First-principles data

At the r2SCAN on r2SCAN+rVV10 geometries level, the reaction Si-N + H2S → Si-SH + H-N of one molecule with one Si-N bond in amorphous phase of Si3N4 (typical-bond average, N = 3) (remark: barely checked against measurements; a learned potential made the glass; probably about 0.2 eV too low, to judge by coupled cluster on molecules; many such bonds gave no path; at some sites the attacked bond doesn't fully break; at some sites the search may have missed a lower form; at some sites a higher saddle may lie on the way) shows a reaction barrier measured from the free molecule and the empty glass of 5.16 eV. At the PBEsol ΔSCF on r2SCAN+rVV10 geometries level, a surface Ru atom (bonded to 6 Al and 4 Ru, and to O of the adsorbate; 0.1 Å above the adsorbate-free surface's top heavy atom) beside intact adsorbed WOCl4 on bare RuAl(110) (coverage 1.00 per nm²) (remark: its lab check passed, but had no case like this; at best metastable, as a reacted form is lower) shows a ΔBE(Ru 3d5/2) vs. the substrate peak of 0.04 eV. At the r2SCAN + T-matrix and Boltzmann transport level, substitutional Si in diamond-cubic germanium (1 × 10²⁰ neutral defects per cubic centimeter) (remark: this method missed its lab check) shows a mean phonon-defect scattering rate τ⁻¹ at 0.5 THz from the mass perturbation V_M alone of 0.0040 ns⁻¹, a mean phonon-defect scattering rate τ⁻¹ at 1 THz from the mass perturbation V_M alone of 0.067 ns⁻¹, a mean phonon-defect scattering rate τ⁻¹ at 1.5 THz from the mass perturbation V_M alone of 0.40 ns⁻¹, a mean phonon-defect scattering rate τ⁻¹ at 2 THz from the mass perturbation V_M alone of 2.6 ns⁻¹, a mean phonon-defect scattering rate τ⁻¹ at 3 THz from the mass perturbation V_M alone of 15 ns⁻¹ and a mean phonon-defect scattering rate τ⁻¹ at 4 THz from the mass perturbation V_M alone of 16 ns⁻¹. At the r2SCAN+rVV10 level, CO adsorbed at the fluorinated (10-10) face of wurtzite ZnO, 11.9 F per square nanometre (molecular adsorbate, areal density 0.75 nm⁻²) (remark: the surface is metastable, as it has a lower form; a bond of the surface opens) shows a minimum C-Zn distance between adsorbate C and surface Zn of 1.97 Å, a minimum O-Zn distance between adsorbate O and surface Zn of 1.94 Å, a minimum C-O distance between adsorbate C and surface O of 1.28 Å and a largest change in carbon-oxygen bond length on adsorption of 0.141 Å. According to rev-vdW-DF2, the band of the O-H stretch of weakly hydrogen-bonded OH bonded to Si (the lower in wavenumber of 2 such; one mode per cell) at the reacting site before the step O-MoCl4* + H2O → O-MoCl3(OH)* + HCl (earlier: MoCl5 binds at O-H and loses Cl as HCl) on α-cristobalite SiO2(101) with 4.9 single silanols per nm² (1.6 nm² cell) (remark: such values missed their lab check in r2SCAN+rVV10) has an ω_harm of 3485 cm⁻¹. According to r2SCAN+rVV10, a tetragonal (P42/nmc) HfO2 supercell with 6.25 Sr atoms per 100 cation sites and 3.12 compensating vacancies per 100 O sites, with the dopants filling consecutive cation planes stacked along [001] of the polar phase (fully relaxed Hf30Sr2O62 supercell) (remark: the tetragonal cell is distorted, and is tetragonal only on average) has a mean net Bader charge of Sr of 1.61 e, a mean net Bader charge of Hf of 2.73 e and a mean net Bader charge of O of -1.37 e. At the r2SCAN-D4//ωB97X-D3(BJ) level, the gas-phase dissociative ionization e⁻ + AlCl(NEtMe) → AlCl + NEtMe⁺ (rearranged) + 2 e⁻ (remark: not checked against measurements) shows a thermodynamic threshold energy at 0 K of 7.37 eV. According to RPBE, a periodically ordered alloy containing 1 B_Al per 4 Al lattice sites in aluminium nitride (AlN) (#186) (wurtzite, charge-neutral Al3BN4 supercell, space group P3m1, B occupying entire (0001) planes, uniaxial tension along [0001], other stress components relaxed) has a true tensile stress at 1% strain of 4.25 GPa, a true tensile stress at 2.5% strain of 10.6 GPa, a true tensile stress at 5% strain of 20.8 GPa, a true tensile stress at 7.5% strain of 29.9 GPa, a true tensile stress at 10% strain of 37.3 GPa and a true tensile stress at 12.5% strain of 42.4 GPa. At the ωB97M-V/SMD//B3LYP-D4 level, the aqueous oxidation of the Ga-P bond of Ga(OH)2(H2O)-PH2 (a cluster model of GaP) by H2O2 with H3O⁺ (3 further explicit waters, etchant at 1 mol/L, its parts already together, multistep oxidation) (remark: this method missed its lab check; the change with temperature is unreliable; probably too high, as this functional overestimates saddles with a long O-O bond; the metal has fewer neighbors than in many solids, so may react far more easily than its film; the metal may hold too few waters; ωB97M-V's barriers on metals are below measured ones) shows a Gibbs energy of activation at 80 °C taken as the largest increase from the reactants or any preceding minimum of 108.6 kJ/mol and a log10 k (Eyring, per bond, k in s⁻¹, 80 °C, 1 M preassociated etchant) of -3.2. At the r2SCAN ΔSCF on r2SCAN+rVV10 geometries level, a Cl atom (bonded to Si, and to Hf of the surface) of intact adsorbed SiMe3Cl on F-terminated m-HfO2(-111) (18.3 F nm⁻²) (surface coverage 0.76 nm⁻²) (remark: its lab check passed, but had no case like this; the surface is metastable, as it has a lower form; a bond of the surface opens) shows a Cl 2p3/2 core ionization energy (relative to the vacuum level of the surface with no adsorbate, calibrated using one experimental peak) of 206.80 eV. At the GGA-PBEsol level, ZrO2:Ge (Pca2₁, Ge on 6.25% of cation sites) ((001)-oriented film, ε = -3% (biaxial), one Zr30Ge2O64 special quasirandom structure, monodomain, x1 along the long cell axis, x3 along P referenced to fluorite) (remark: not checked against measurements) shows a piezoelectric modulus d33,f of a laterally clamped film along the surface normal of -2.05 pm/V. At the transition-state theory on r2SCAN-D4//PBE0-D3(BJ) level, the gas-phase reaction Zr(iBu)(NMe2)3 → ZrH(NMe2)3 + Me2C=CH2 (remark: not checked against measurements) shows a base-10 logarithm of the high-pressure limiting rate constant (in s⁻¹) at 200 °C of 0.2, a base-10 logarithm of the high-pressure limiting rate constant (in s⁻¹) at 300 °C of 2.4 and a base-10 logarithm of the high-pressure limiting rate constant (in s⁻¹) at 400 °C of 4.1. According to harmonic transition-state theory on optB88-vdW//rev-vdW-DF2, Al(CH3)Cl(ads) → AlCl(ads) + CH3(ads) on Mo(110) (remark: the same calculation in rev-vdW-DF2 missed its lab check on barriers) has a lg(k_rev/s⁻¹) at 300 °C, site-normalised, unit coverages of 4.2. According to RPBE, a 2-atom Au cluster on bare Ti-terminated TiN(111) (before reaction with the surface) (remark: the same calculation in r2SCAN+rVV10 missed its lab check; the program warned about an electronic state; the slab's magnetism may be an artefact) has an energy of the heaped or upright form less the flat-lying form of 2.06 eV. According to ωB97M-V/C-PCM//B3LYP-D4, rupture of the silicon–oxygen bond of the low-k organosilicate model compound Si(OSiH3)2(CH3)-OSiH3 by the F⁻ anion in an aqueous medium (associative pathway, 3 additional explicit waters, etchant concentration 1 mol/L) (remark: this method missed its lab check) has a ΔG(separated reactants → reactant complex) at 25 °C of 49.1 kJ/mol, a G_rel of the 1st TS (forming Si–F bond, 25 °C, zero at separated reactants) of 58.0 kJ/mol, a free energy ΔG of the reaction intermediate referenced to infinitely separated reactants (adduct, 25 °C) of 41.6 kJ/mol, a ΔG of TS2 vs. separated reactants (Si–O cleavage, 25 °C) of 79.6 kJ/mol and a G_rel of the product complex (25 °C, reference: infinitely separated reactants) of 68.7 kJ/mol. According to LAK on r2SCAN geometries, an O atom (bonded to 1 In and 2 Ga; 3.14 Å from the defect) at an O vacancy holding one H (charge -1; as H on metal; the missing O was bonded to 2 In and 2 Zn; nearest metals In at 2.0 Å, Zn at 2.0 Å, In at 2.5 Å, Zn at 2.8 Å and Ga at 3.6 Å) in InGaZnO4 (amorphous) (remark: such values missed their lab check; a learned potential made the glass; it may ionize in a larger cell; metals trap two of the electrons, and in HSE06 such forms are almost never as stable as charge +1) has a nuclear quadrupole coupling constant C_Q of ¹⁷O of 4.27 MHz. At the LAK on r2SCAN geometries level, an In atom (bonded to 6 O; 3.95 Å from the defect) at an O vacancy (charge 0; the missing O was bonded to 3 In; nearest metals In at 1.9 Å, In at 2.4 Å, In at 3.1 Å, In at 3.7 Å and In at 3.8 Å) in In2O3 (amorphous) (remark: such values missed their lab check, which had only other elements; a learned potential made the glass; the structure isn't a minimum in HSE06; it may ionize in a larger cell; includes a lasting rearrangement of the glass) shows a nuclear quadrupole interaction constant C_Q(¹¹⁵In) of -319 MHz. According to rev-vdW-DF2, subsurface interstitial H under the Ru/Si-terminated CsCl-type RuSi(110) surface (the most weakly bound atom of an adsorbed layer of 9.6 H atoms/nm² (7 per cell), with the others left on the surface, most stable site up to 2.15 Å deep) (remark: this method missed its lab check on pure metals) has an energy relative to the H adatom of 1.29 eV. At the RPBE//rev-vdW-DF2 level, the reaction CH2CH* → C2H2* + H* on Al/Rh-terminated RhAl(110) shows an energy barrier for the surface reaction from the adsorbed initial state of 0.80 eV. According to r2SCAN-D4/SMD//B3LYP-D4 with no outer waters, the aqueous conversion of [Cu(C2F3O2)(H2O)3] (distorted tetrahedral, singlet, ligand bound by 1 carboxyl O) to [Cu(C2F3O2)(H2O)2] (T-shaped, singlet, ligand bound by 1 carboxyl O) (balanced by liquid water; ligand, in any protonation state: trifluoroacetate) (remark: not checked against measurements) has a ΔG°(25 °C) of -6.7 kJ/mol. According to BEEF-vdW on rescaled rev-vdW-DF2 geometries, Cu in place of one Si atom 0.4 Å below the Si-terminated ZrSi2(021) surface (axes c < a < b, Cu relaxes off the site) (remark: the same calculation in rev-vdW-DF2 missed its lab check on pure metals) has a substitution energy of Cu for Si relative to bulk Cu and bulk Si of 0.08 eV and a segregation energy E_seg with respect to the same type of site at a depth of 5.3 Å (negative if this site is favoured) of -0.89 eV. According to r2SCAN+rVV10, wurtzite GaN with Gd on 33.3% of the cation sites ((0001) film at 0% biaxial strain, one quasi-random Ga32Gd16N48 cell, single domain) has a clamped-ion e33 of -0.87 C m⁻², a relaxed-ion minus clamped-ion piezoelectric constant e33 of 2.46 C m⁻² and a C33 at fixed internal atomic coordinates of 335 GPa. According to rev-vdW-DF2, the reaction Al(N(CH3)2)2(Cp)* → Al(N(CH3)2)(Cp)* + N(CH3)2* on Al-terminated θ-CuAl2(001) has a d(Al–N) at the transition state for the bond being cleaved of 2.87 Å, a transition-state imaginary-mode wavenumber with immobile slab atoms, sign dropped of 95 cm⁻¹, a net adsorbate charge at the transition state from Bader analysis of -1.37 e and a zero-point energy contribution to the forward activation barrier of -0.05 eV. According to ωB97M-V/C-PCM//B3LYP-D4, the HF-promoted aqueous-phase hydrolysis of the Si-O linkage in the Si(OH)3-OSi(OH)3 cluster representing SiO2 (associative pathway, 3 additional explicit waters, etchant concentration 1 mol/L) (remark: this method missed its lab check) has a ΔG(separated reactants → reactant complex) at 25 °C of 19.1 kJ/mol, a relative Gibbs free energy of TS1 (Si-O bond forming and 2 H transfers, 25 °C, separated reactants set to zero) of 92.0 kJ/mol, a free energy ΔG of the reaction intermediate referenced to infinitely separated reactants (adduct, 25 °C) of 77.6 kJ/mol, a ΔG_TS2 (Si-O breaking + 2 H transfers, T = 25 °C, relative to the free reactants) of 98.0 kJ/mol and a G_rel of the product complex (25 °C, reference: infinitely separated reactants) of 28.6 kJ/mol.